DFT results

formula & symmetry & case & functional & remark & result & expt. \\
\hline
La3Mg7Sn4 & C2/m & - & r²SCAN+rVV10 & - & density ρ 4.85 g/cm^3; E$_{hull}$ (compound itself excluded from the hull) 10 meV/atom; cohesive energy 3.33 eV per atom; electronic density of states at the Fermi level N(E$_F$) 0.29 per eV per atom & - \\
chalcopyrite LiInSe2 & I-42d & - & r²SCAN+rVV10 & - & ΔE$_f$ -1.0 eV per atom & - \\
Cu2MgSiTe3S & Cm & - & r²SCAN+rVV10 & - & density ρ 4.97 g/cm^3; E$_{hull}$ (compound itself excluded from the hull) 88 meV/atom; cohesive energy 3.59 eV per atom & - \\
trigonal Ni$_{15}$Ti$_4$O$_{24}$ & P$\bar{3}$m1 & - & r²SCAN & - & largest site-resolved magnetic moment 1.63 μB; volume magnetization μ$_{0M}$ 0.44 T; lowest energy among non-FM spin configurations, referenced to FM -71 meV per magnetic atom & - \\
Ca2Al2O5 & Ima2 & - & r²SCAN & - & ΔE$_f$ -3.3 eV per atom & Ca2Al2O5 (phase not stated): formation enthalpy -704 kcal/mol, or -3.39 eV/atom (298 K) \\
NaPt2Te3 & P-3m1 & - & r²SCAN+rVV10 & - & density ρ 8.37 g/cm^3; E$_{hull}$ (compound itself excluded from the hull) 10 meV/atom; cohesive energy 4.05 eV per atom & - \\
orthorhombic LaNi$_4$Si & Cmmm & (110) face, spin polarisation off & LDA & - & γ$_{surf}$ 1.9 J m⁻² & - \\
monoclinic nickel(II) pyrovanadate & P2$_1$/c & element: O, face: (1 0 -1) & r²SCAN+U & - & energy to create one oxygen vacancy on a crystal facet 3.61 eV & - \\
Cu2ZnSiTe2S2 & Fmm2 & - & r²SCAN+rVV10 & - & ΔE$_f$ -0.4 eV per atom & - \\
orthorhombic LiAg$_3$O$_2$ & Ibam & neutral oxygen-site vacancy (V$_\text{O}$), in the oxygen-rich limit & r²SCAN & - & energy of formation 1.9 eV & - \\
rhombohedral GeAs$_2$Te$_4$ & R$\bar{3}$m & (0001) face & r²SCAN+rVV10 & - & ionisation energy 4.9 eV & - \\
Co3Ga2Al2 & R-3m & - & r²SCAN & - & density ρ 6.81 g/cm^3; E$_{hull}$ (compound itself excluded from the hull) 92 meV/atom; cohesive energy 4.17 eV per atom; electronic density of states at the Fermi level N(E$_F$) 0.46 per eV per atom & - \\
orthorhombic MgPt$_4$Au & Cmmm & - & r²SCAN & - & ΔE$_f$ -0.4 eV per atom & - \\
KBi5Nb4O18 & Cm & - & HSE06 & - & theoretical bandgap 4.2 eV & - \\
Hg3ZnSe4 & I-42m & - & HSE06 & - & theoretical E$_g$^dir 0.39 eV & - \\
CaBi2Te4 & R-3m & - & r²SCAN & - & net magnetic moment μ 0.0 μB per atom & - \\
trigonal SrZn$_2$As$_2$ & P$\bar{3}$m1 & - & r²SCAN & - & lowest E$_f$ (antisite pair) 3.50 eV & - \\
rhombohedral PbSb$_2$Te$_4$ & R$\bar{3}$m & - & HSE06+D3 & - & net magnetic moment μ 0.0 μB per atom & - \\
hexagonal Zr$_6$GaC$_4$ & P6$_3$/mmc & (0001) face, slab: large & the study of adsorption in BEEF-vdW (on RPBE's structures) & - & σ$_{BEEF}$-vdW(ΔE$_{ads}$(H)) 0.12 eV & - \\
orthorhombic NbNiGe & Pnma & - & r²SCAN & - & lowest E$_f$ (antisite pair) 2.31 eV & - \\
tetragonal Fe$_6$RhAl & P4/mmm & - & r²SCAN & - & theoretical bandgap 0.0 eV & - \\
RhBO3 & R-3c & - & r²SCAN & - & net magnetic moment μ 0.0 μB per atom & - \\
tetragonal UOs$_2$Si$_2$ & I4/mmm & - & r²SCAN & - & net magnetic moment μ 0.0 μB per atom & - \\
orthorhombic perovskite sodium metaantimonate & - & - & an optimally tuned hybrid with spin-orbit coupling & - & theoretical bandgap 4.0 eV & NaSbO3 (ilmenite, R-3): band gap 3.6 eV \\
trigonal InSiSe$_3$ & P$\bar{3}$1m & - & HSE06 & - & theoretical E$_g$^dir 1.98 eV; theoretical fundamental gap including spin–orbit effects 1.46 eV & - \\
orthorhombic germanium(IV) selenide & Fdd2 & - & r²SCAN & - & volume 31 Å^3/atom & - \\
hexagonal RbHg(NO$_3$)Cl$_2$ & P6$_3$/mmc & (0001) face & HSE06, with the vacuum from r²SCAN+rVV10 & - & HSE06 ionization potential 7.37 eV; HSE06 electron affinity of the most stable surface 2.31 eV & - \\
hexagonal Zr$_5$Al$_3$N & P6$_3$/mcm & - & r²SCAN & - & degree of elongation of the equilibrium particle shape 1; degree of flatness of the equilibrium particle shape 1; largest {hkl} Wulff area fraction 42 %; mean surface energy of the equilibrium morphology 1.793 J m⁻²; formation energy of a 5 nm nanoparticle -0.539 eV per atom; equilibrium morphology sphericity 0.96 & - \\
ScHf4N5 & I4/m & - & r²SCAN & - & elastic shear modulus 179 GPa; Young's modulus E 439 GPa & - \\
orthorhombic Lu$_3$AlO$_6$ & Cmc2$_1$ & - & HSE06 & - & theoretical E$_g$^dir 5.89 eV & - \\
hexagonal Ni$_7$B$_3$ & P6$_3$mc & chlorine interstitial (Cl$_\text{i}$) & r²SCAN & with the framework broken & binding energy E$_b$ of one inserted Cl atom -3.95 eV & - \\
intermetallic TbNi9In2 & P4/mbm & - & r²SCAN & 4f moments left out & net magnetic moment μ 0.0 μB per atom & - \\